Simulation summary

Compound & Space group & Method & D(E) averaged from about 0.2 eV below to about 0.2 eV above E_F [states/eV per atom] & Largest atomic spin magnetic moment [μ_B] & Largest absolute orbital contribution to an atom's magnetic moment [μ_B] \\
\hline
CoNi₄ & R3̄m, rhombohedral & PBEsol+SOC & 1.354 & 1.659 & 0.070 \\